{"compound": "CHC(ads) on CoAl(110), mixed Al–Co termination", "system": "0.91 nm² surface supercell", "method": "optB88-vdW//rev-vdW-DF2", "remark": "not checked against measurements; lies above a mixture of thinner and denser layers in rev-vdW-DF2", "adsorbate formation energy averaged over the layer, 2.2 nm⁻², with chemical potentials set by CH4(g) and H2(g) [eV]": 2.40, "adsorbate formation energy averaged over the layer, 3.3 nm⁻², with chemical potentials set by CH4(g) and H2(g) [eV]": 2.37}
{"compound": "CH2CHCH2(ads) on CoSi2(110), mixed Co–Si termination", "system": "1.21 nm² surface supercell", "method": "rev-vdW-DF2", "remark": "not checked against measurements", "adsorbate formation energy averaged over the layer, 7.4 nm⁻², with chemical potentials set by CH4(g) and H2(g) [eV]": 3.15}
{"compound": "CN(ads) on CoSi(100), mixed Co–Si termination", "system": "1.17 nm² surface supercell", "method": "r²SCAN+rVV10//rev-vdW-DF2", "remark": "not checked against measurements; the surface itself rearranges; at best metastable in rev-vdW-DF2; lies above a mixture of thinner and denser layers in rev-vdW-DF2; the slab's lower magnetic state isn't used", "average formation energy ΔE_form per adsorbed species at 10.2 adsorbates/nm², with gaseous CH4, NH3 and H2 as references [eV]": 3.18}
{"compound": "an adlayer of Me-amd on Ni/Si-terminated NiSi(111)", "system": "1.16 nm² cell, Me-amd: N,N'-dimethylacetamidinate", "method": "RPBE//rev-vdW-DF2", "remark": "not checked against measurements; a forced packing, past saturation", "average formation energy ΔE_form per adsorbed species at 4.3 adsorbates/nm², with gaseous CH4, NH3 and H2 as references [eV]": 6.31, "average formation energy ΔE_form per adsorbed species at 5.2 adsorbates/nm², with gaseous CH4, NH3 and H2 as references [eV]": 7.10}
{"compound": "I adatoms on the Si-terminated (011) surface of MnP-type RhSi (axes b < a < c)", "system": "1.58 nm² surface supercell", "method": "optB88-vdW//rev-vdW-DF2", "remark": "not checked against measurements", "E_form per adsorbate (mean, 10.1 nm⁻², I2(g) reference) [eV]": -1.00}
{"compound": "an adlayer of CuCp on Cu(111)", "system": "1.41 nm² cell", "method": "optB88-vdW//rev-vdW-DF2", "remark": "not checked against measurements", "average formation energy per adsorbate at a coverage of 0.7 nm⁻², relative to bulk Cu and gas-phase CH4 and H2 [eV]": 5.76, "average formation energy per adsorbate at a coverage of 1.4 nm⁻², relative to bulk Cu and gas-phase CH4 and H2 [eV]": 5.67, "average formation energy per adsorbate at a coverage of 2.1 nm⁻², relative to bulk Cu and gas-phase CH4 and H2 [eV]": 5.65, "average formation energy per adsorbate at a coverage of 2.8 nm⁻², relative to bulk Cu and gas-phase CH4 and H2 [eV]": 5.62, "average formation energy per adsorbate at a coverage of 3.5 nm⁻², relative to bulk Cu and gas-phase CH4 and H2 [eV]": 5.74, "average formation energy per adsorbate at a coverage of 5.0 nm⁻², relative to bulk Cu and gas-phase CH4 and H2 [eV]": 5.94}
{"compound": "layer of surface-bound OH on a (110) slab of tetragonal MoSi2 terminated by both Mo and Si atoms", "system": "1.25 nm² surface supercell", "method": "RPBE//rev-vdW-DF2", "remark": "not checked against measurements; at best metastable in rev-vdW-DF2", "adsorbate formation energy averaged over the layer, 8.0 nm⁻², with chemical potentials set by H2O(g) and H2(g) [eV]": -0.27, "adsorbate formation energy averaged over the layer, 11.2 nm⁻², with chemical potentials set by H2O(g) and H2(g) [eV]": -0.22, "adsorbate formation energy averaged over the layer, 12.8 nm⁻², with chemical potentials set by H2O(g) and H2(g) [eV]": -0.16, "adsorbate formation energy averaged over the layer, 13.6 nm⁻², with chemical potentials set by H2O(g) and H2(g) [eV]": -0.08, "adsorbate formation energy averaged over the layer, 16.8 nm⁻², with chemical potentials set by H2O(g) and H2(g) [eV]": 0.24}
{"compound": "an adlayer of dmap on Al/Ni-terminated NiAl(110)", "system": "0.94 nm² cell, dmap: 1-dimethylamino-2-propoxide", "method": "RPBE//rev-vdW-DF2", "remark": "not checked against measurements; the surface itself rearranges; a forced packing, past saturation", "average formation energy per adsorbate at a coverage of 5.3 nm⁻², relative to gas-phase CH4, H2O, NH3 and H2 [eV]": 7.35}
{"compound": "atomic Cl adlayer on Al/Ru-terminated RuAl(110)", "system": "1.01 nm² surface supercell", "method": "r²SCAN+rVV10//rev-vdW-DF2", "remark": "not checked against measurements; the slab's lower magnetic state isn't used", "E_form per adsorbate (mean, 10.9 nm⁻², Cl2(g) reference) [eV]": -2.05, "E_form per adsorbate (mean, 11.8 nm⁻², Cl2(g) reference) [eV]": -1.89}
{"compound": "atomic Ir overlayer on the Al-Ir co-terminated (110) face of IrAl", "system": "1.02 nm² surface supercell", "method": "RPBE//rev-vdW-DF2", "remark": "not checked against measurements; lies above a mixture of thinner and denser layers in rev-vdW-DF2", "mean energy of formation per adsorbate from Ir(s) at 3.9 per nm² [eV]": 1.06, "mean energy of formation per adsorbate from Ir(s) at 5.9 per nm² [eV]": 0.99, "mean energy of formation per adsorbate from Ir(s) at 7.8 per nm² [eV]": 0.72, "mean energy of formation per adsorbate from Ir(s) at 9.8 per nm² [eV]": 0.63, "mean energy of formation per adsorbate from Ir(s) at 11.7 per nm² [eV]": 0.48, "mean energy of formation per adsorbate from Ir(s) at 13.7 per nm² [eV]": 0.38}
{"compound": "NH adsorbed on Ir(211)", "system": "1.09 nm² surface supercell", "method": "rev-vdW-DF2", "remark": "at best metastable in rev-vdW-DF2", "adsorbate formation energy averaged over the layer, 12.8 nm⁻², with chemical potentials set by NH3(g) and H2(g) [eV]": 0.53}
{"compound": "an adlayer of atomic Si on Si-terminated PtSi(011) (axes b < a < c)", "system": "1.58 nm² cell", "method": "r²SCAN+rVV10//rev-vdW-DF2", "remark": "not checked against measurements; lies above a mixture of thinner and denser layers in rev-vdW-DF2", "adsorbate formation energy averaged over the layer, 2.5 nm⁻², with chemical potentials set by SiH4(g) and H2(g) [eV]": -0.05, "adsorbate formation energy averaged over the layer, 5.1 nm⁻², with chemical potentials set by SiH4(g) and H2(g) [eV]": -0.04}
{"compound": "(100) facet of HfN, Hf/N-terminated, with adsorbed Hf atoms", "system": "1.03 nm² surface supercell", "method": "optB88-vdW//rev-vdW-DF2", "remark": "not checked against measurements; lies above a mixture of thinner and denser layers in rev-vdW-DF2; the program warned about an electronic state", "mean energy of formation per adsorbate from Hf(s) at 10.7 per nm² [eV]": 0.14}
{"compound": "OH(ads) on Ti5Si3(0001), mixed Si–Ti termination", "system": "1.44 nm² surface supercell", "method": "RPBE//rev-vdW-DF2", "remark": "not checked against measurements; its magnetic state may differ from rev-vdW-DF2's", "adsorbate formation energy averaged over the layer, 2.1 nm⁻², with chemical potentials set by H2O(g) and H2(g) [eV]": -1.71, "adsorbate formation energy averaged over the layer, 4.2 nm⁻², with chemical potentials set by H2O(g) and H2(g) [eV]": -1.29, "adsorbate formation energy averaged over the layer, 6.3 nm⁻², with chemical potentials set by H2O(g) and H2(g) [eV]": -1.05}
{"compound": "Cp/Mo(111)", "system": "1.55 nm² surface supercell", "method": "optB88-vdW//rev-vdW-DF2", "remark": "not checked against measurements; at best metastable in rev-vdW-DF2; a forced packing, past saturation", "adsorbate formation energy averaged over the layer, 5.8 nm⁻², with chemical potentials set by CH4(g) and H2(g) [eV]": 5.27}
{"compound": "cyclopentadienyl adlayer on Si-terminated NiSi2(111)", "system": "1.54 nm² surface supercell", "method": "optB88-vdW//rev-vdW-DF2", "remark": "not checked against measurements", "adsorbate formation energy averaged over the layer, 0.7 nm⁻², with chemical potentials set by CH4(g) and H2(g) [eV]": 5.11, "adsorbate formation energy averaged over the layer, 1.3 nm⁻², with chemical potentials set by CH4(g) and H2(g) [eV]": 5.26, "adsorbate formation energy averaged over the layer, 2.0 nm⁻², with chemical potentials set by CH4(g) and H2(g) [eV]": 5.29, "adsorbate formation energy averaged over the layer, 2.6 nm⁻², with chemical potentials set by CH4(g) and H2(g) [eV]": 5.31, "adsorbate formation energy averaged over the layer, 3.9 nm⁻², with chemical potentials set by CH4(g) and H2(g) [eV]": 5.32, "adsorbate formation energy averaged over the layer, 5.2 nm⁻², with chemical potentials set by CH4(g) and H2(g) [eV]": 5.76}
{"compound": "Al-terminated Al3Ti(110) with an adlayer of H atoms", "system": "1.4 nm² surface supercell", "method": "r²SCAN+rVV10//rev-vdW-DF2", "remark": "not checked against measurements", "E_form per adsorbate (mean, 15.0 nm⁻², H2(g) reference) [eV]": -0.14, "E_form per adsorbate (mean, 17.1 nm⁻², H2(g) reference) [eV]": -0.14, "E_form per adsorbate (mean, 21.4 nm⁻², H2(g) reference) [eV]": -0.12}
{"compound": "an adlayer of atomic N on N-terminated ε-TaN(10-11)", "system": "1.12 nm² cell", "method": "r²SCAN+rVV10//rev-vdW-DF2", "remark": "not checked against measurements", "E_form per adsorbate (mean, 0.9 nm⁻², N2(g) reference) [eV]": -1.69, "E_form per adsorbate (mean, 3.6 nm⁻², N2(g) reference) [eV]": -1.64, "E_form per adsorbate (mean, 4.5 nm⁻², N2(g) reference) [eV]": -1.31}
{"compound": "CN adsorbed on Rh(111)", "system": "1.01 nm² surface supercell", "method": "optB88-vdW//rev-vdW-DF2", "average formation energy ΔE_form per adsorbed species at 9.9 adsorbates/nm², with gaseous CH4, NH3 and H2 as references [eV]": 2.78, "average formation energy ΔE_form per adsorbed species at 10.9 adsorbates/nm², with gaseous CH4, NH3 and H2 as references [eV]": 2.91, "average formation energy ΔE_form per adsorbed species at 12.9 adsorbates/nm², with gaseous CH4, NH3 and H2 as references [eV]": 3.17, "average formation energy ΔE_form per adsorbed species at 15.9 adsorbates/nm², with gaseous CH4, NH3 and H2 as references [eV]": 3.63}
{"compound": "an adlayer of CHC on Si-terminated C54-TiSi2(111)", "system": "1.36 nm² cell", "method": "optB88-vdW//rev-vdW-DF2", "remark": "not checked against measurements", "adsorbate formation energy averaged over the layer, 0.7 nm⁻², with chemical potentials set by CH4(g) and H2(g) [eV]": 2.93, "adsorbate formation energy averaged over the layer, 2.9 nm⁻², with chemical potentials set by CH4(g) and H2(g) [eV]": 2.92}
{"compound": "atomic O adlayer on Ru(10-11)", "system": "0.93 nm² surface supercell", "method": "r²SCAN+rVV10//rev-vdW-DF2", "remark": "the surface itself rearranges; at best metastable in rev-vdW-DF2; a forced packing, past saturation; may be far too high, as forms that rebuild the surface were set aside", "E_form per adsorbate (mean, 17.3 nm⁻², O2(g) reference) [eV]": -1.86}
{"compound": "O-adatom-covered β-Mo2N(001) (Mo/N-terminated)", "system": "1.08 nm² surface supercell", "method": "optB88-vdW//rev-vdW-DF2", "remark": "not checked against measurements", "E_form per adsorbate (mean, 14.8 nm⁻², O2(g) reference) [eV]": -2.86, "E_form per adsorbate (mean, 16.7 nm⁻², O2(g) reference) [eV]": -2.79}
{"compound": "adlayer of atomic C on Ru/Si-terminated CsCl-type RuSi(110)", "system": "0.97 nm² surface supercell", "method": "r²SCAN+rVV10//rev-vdW-DF2", "remark": "not checked against measurements; the surface itself rearranges; lies above a mixture of thinner and denser layers in rev-vdW-DF2", "adsorbate formation energy averaged over the layer, 6.2 nm⁻², with chemical potentials set by CH4(g) and H2(g) [eV]": 2.75, "adsorbate formation energy averaged over the layer, 8.2 nm⁻², with chemical potentials set by CH4(g) and H2(g) [eV]": 2.83, "adsorbate formation energy averaged over the layer, 10.3 nm⁻², with chemical potentials set by CH4(g) and H2(g) [eV]": 2.85, "adsorbate formation energy averaged over the layer, 12.3 nm⁻², with chemical potentials set by CH4(g) and H2(g) [eV]": 2.87}
{"compound": "an adlayer of atomic Br on Al/Sc-terminated Al3Sc(111)", "system": "1.16 nm² cell", "method": "RPBE//rev-vdW-DF2", "remark": "not checked against measurements", "E_form per adsorbate (mean, 0.9 nm⁻², Br2(g) reference) [eV]": -1.91, "E_form per adsorbate (mean, 1.7 nm⁻², Br2(g) reference) [eV]": -1.92, "E_form per adsorbate (mean, 3.4 nm⁻², Br2(g) reference) [eV]": -1.87, "E_form per adsorbate (mean, 4.3 nm⁻², Br2(g) reference) [eV]": -1.81, "E_form per adsorbate (mean, 5.2 nm⁻², Br2(g) reference) [eV]": -1.78, "E_form per adsorbate (mean, 6.0 nm⁻², Br2(g) reference) [eV]": -1.71}